DFT results

Ir (Fm-3m, No. 225), freestanding 0.68 nm thick membrane with (110) surface orientation, made, 5 atomic planes, ordered array of 9.5 O adatoms per nm² on the upper surface, at 300 K, current flow in the [1-10] direction; r2SCAN meta-GGA (remark: not checked against measurements); ballistic conductance per width: 10.2 G₀/nm; ballistic conductance per cross-sectional area: 1.16 ×10¹⁵ S/m²; ratio to the bulk's ballistic conductance per area: 0.580; ratio to the bulk's conductivity (at the same constant relaxation time): 0.349